Task: estimate the r²SCAN result for C1b MnCoSb(110).
Answer: work function 4.31 eV

Q: What does r2SCAN+DMFT at 600 K with a fixed double counting give for MnFe2 [Cmcm, #63]?
A: The resistivity's change with a tenth of the assumed scattering rate is 6 %, the paramagnet's power factor at 600 K by DMFT is 0.0 μW/(cm K²) and the paramagnet's electronic thermal conductivity at 600 K by DMFT is 15.4 W/(m K).

Task: estimate the GGA-PBEsol result for Y2Ge5 [Pmmn, #59].
Answer: energy of formation -0.61 eV/atom

Task: estimate the a calculation of effective masses (r2SCAN on HSE06's structure, without spin-orbit coupling) result for Ti3SnO8 [P2, #3].
Answer: distance from the electrons' edge to the other spin's 0.00 eV, electrons' distance to the next band at their edge 0.40 eV, holes' least distance to the next band, among the states near their edge 0.06 eV, hole mass in the lightest direction 2.30 mₑ, hole mass in the heaviest direction 5.49 mₑ and distance from the holes' edge to the other spin's 0.00 eV

Task: estimate the r²SCAN result for Y4InSe3 [I4/mmm].
Answer: net moment 0.00 μB/atom

Q: What does r²SCAN give for Ca2Pd2Cu [Immm, #71]?
A: The ratio of the second-greatest to the greatest of the three principal plasma energies is 0.98, the share of sunlight that a flat surface absorbs is 44 %, the transmittance of daylight through a film 10 nm thick is 40 %, the plasmonic quality −ε1/ε2 at 633 nm is 0.28, the reflectance at 633 nm is 50 % and the contrast of the reflectance between polarisations at 633 nm is 30 points.

Task: estimate the r²SCAN result for the (311) surface of Sc6Al2O [Fm-3m].
Answer: work function 3.31 eV

Q: What does r²SCAN give for SrNi6Ge4 [P-6m2, #187]?
A: The bulk modulus is 144 GPa.

Q: What does r²SCAN give for Sc3MgIr2 [P4/mmm, #123]?
A: The plasma energy in r2SCAN is 3.99 eV, the phonon-limited resistivity at 77 K by Ziman's formula in r2SCAN is 2.39 μΩ cm, the Drude lifetime of the electrons at 300 K in r2SCAN is 18.1 fs, the rise of the phonon-limited resistivity with temperature at 300 K is 0.370 % per K, the ratio of the highest to the lowest resistivity by direction in r2SCAN is 1.22 and the phonon-limited resistivity at 300 K along the best direction in r2SCAN is 14.94 μΩ cm.

Q: What does r2SCANh give for CaSnSiO5 [C2/c, #15]?
A: The net moment is 0.00 μB/atom.

Task: estimate the r²SCAN result for beta-Mn-type Mo3Co2N.
Answer: net moment 0.50 μB/atom

Task: estimate the linear response in r2SCAN result for Ni6SiAs [Cmcm, #63].
Answer: electron-phonon coupling λ 0.27